Computed values

| crystal | system | theory | remark | energy cost of dividing into two surface-bound clusters with 3 and 2 atoms [eV] |
|---|---|---|---|---|
| Ta 5-mer on Si(111) with a complete CH3 termination of one CH3 on every top Si atom | lowest form found, unreacted with the surface | PBEsol | the same calculation in r2SCAN+rVV10 missed its lab check; includes a change of depth between the clusters; rests on an intact structure that is metastable against reacting with the surface | 6.38 |